Computed values

With r2SCAN meta-GGA, we obtain for the VPt/6H-SiC(0001) interface an interface energy per unit area of 1.30 J/m2.
With r2SCAN meta-GGA, we obtain for the Rh2Sb/SiGe(100) interface an interface energy per unit area of -0.59 J/m2.
Calculations on HfRh on Ge(111) with r2SCAN meta-GGA yield an interface energy per unit area of 0.27 J/m2.
Calculations on the HfRh3/indium arsenide (100) interface with r2SCAN meta-GGA yield an interface energy per unit area of 0.49 J/m2.
Calculations on the CoGa/β-Ga2O3(100) interface with r2SCAN meta-GGA yield an interface energy per unit area of 1.17 J/m2.
Calculations on the titanium hydride/β-Ga2O3(001) interface with r2SCAN meta-GGA yield an interface energy per unit area of -1.26 J/m2.
Calculations on the trimolybdenum silicide/InGaAs2(110) interface with r2SCAN meta-GGA yield an interface energy per unit area of 1.67 J/m2.
Calculations on ScP on Ge(001) with r2SCAN meta-GGA yield an interface energy per unit area of 0.99 J/m2.
Calculations on the iridium oxide/aluminum antimonide (001) interface with r2SCAN meta-GGA yield an interface energy per unit area of -6.78 J/m2.
With r2SCAN meta-GGA, we obtain for the TiAl2/4H-SiC(000-1) interface an interface energy per unit area of 1.57 J/m2.
Calculations on the nickel triphosphide/AlGaN2(0001) interface with r2SCAN meta-GGA yield an interface energy per unit area of 1.58 J/m2.
Calculations on YGa2 on β-Ga2O3(010) with r2SCAN meta-GGA yield an interface energy per unit area of -0.25 J/m2.
Calculations on the zirconium digermanide/3C-SiC(110) interface with r2SCAN meta-GGA yield an interface energy per unit area of 2.19 J/m2.
With r2SCAN meta-GGA, we obtain for the Ti3Ga/diamond(110) interface an interface energy per unit area of 2.89 J/m2.
With r2SCAN meta-GGA, we obtain for the scandium dodecaboride/α-Ga2O3(11-20) interface an interface energy per unit area of -2.09 J/m2.
With r2SCAN meta-GGA, we obtain for the Ni2Ga3/c-BN(110) interface an interface energy per unit area of 3.90 J/m2.
With r2SCAN meta-GGA, we obtain for the BaGe6/zinc oxide (0001) interface an interface energy per unit area of -0.04 J/m2.
Calculations on the PtSn/c-BN(110) interface with r2SCAN meta-GGA yield an interface energy per unit area of 3.79 J/m2.
With r2SCAN meta-GGA, we obtain for the zirconium diboride/germanium(111) interface an interface energy per unit area of 1.70 J/m2.
With r2SCAN meta-GGA, we obtain for the nickel monoaluminide/O-terminated diamond(110) interface an interface energy per unit area of -2.02 J/m2.
With r2SCAN meta-GGA, we obtain for the terbium/AlGaSb2(001) interface an interface energy per unit area of -2.68 J/m2.
Calculations on the Zr5Si3/gallium arsenide (110) interface with r2SCAN meta-GGA yield an interface energy per unit area of 0.02 J/m2.
With r2SCAN meta-GGA, we obtain for VNi2 on α-Ga2O3(0001) an interface energy per unit area of 1.54 J/m2.
With r2SCAN meta-GGA, we obtain for the europium disilicide/silicon(110) interface, with segregated Sb an interface energy per unit area of 0.92 J/m2.